Crystal & Space group & System & Theory & Calculated energy band gap [eV] \\
\hline
Si$_{2}$C & I$\bar{4}$m2 & with the lattice vectors of Ge$_{2}$C & DFT (PBEsol) & 0.00 \\